Computed values

1. Cl8Li2NpSn (space group P-1, #2): r2SCAN+rVV10 energy above the ground-state hull 84 meV per atom, cohesive energy Ec 3.73 eV per atom, calculated density 3.40 g cm⁻³, formation energy with SOC -1.880 eV per atom